Calculated properties

1. YAgSi in Pnma, (100) surface, 14.1 Å film: r²SCAN surface energy σ 1.51 J m-2
2. TaAu2Cu in P4/mmm, (110) surface plane, film thickness 6.2 Å: PET-OMat-S (machine-learned potential) surface energy σ 1.51 J m-2